hexagonal Cd4 O3 S1 (P6_3mc) by vdW-DF3-opt2 (remark: doubtful: it includes the strain energy of another functional's geometry) -> energy of mixing ΔE_mix (reference states: CdS and CdO, both in space group P63mc) 23.50 meV per atom